* GaSn2Sb (#122): HSEsol calculated E_g 0.0 eV
* Cu3Au-type MgPt3, (311) surface plane, 10.6 Å thick layer: HISS calculated E_g 0.0 eV